{"compound": "adsorbed Al monomer on Cu(110) stretched biaxially by 3%", "method": "r²SCAN+rVV10", "remark": "the adatom is metastable, as it's lower once it enters or rearranges the surface", "adatom–Cu bond length (shortest) at the most stable site [Å]": 2.38, "adatom height at the lowest-energy site, relative to the outermost atom of the clean surface [Å]": 1.15, "Bader charge at the preferred adsorption site [e]": 0.97, "unsigned Hirshfeld spin moment of the adatom in its ground-state adsorption site [Bohr magnetons]": 0.00}